formula	symmetry	theory	calculated smallest direct gap [eV]
TiNi4GeO8	F-43m, cubic	r2SCAN+U	3.13
YBr3	R-3, rhombohedral	r2SCAN+rVV10	4.47